Simulation summary

activated complex in the gas-phase protolytic reaction between BF(CH3)2 and HF that yields BF2CH3 and CH4, singlet pathway by ωB97X-D3(BJ) -> breaking B–C bond length 1.75 angstrom, Mayer bond order of the breaking B–C bond 0.80, breaking H–F bond length 1.15 angstrom, Mayer bond order of the breaking H–F bond 0.46, r(B–F) for the bond being formed 1.67 angstrom, forming-bond B-F Mayer BO 0.55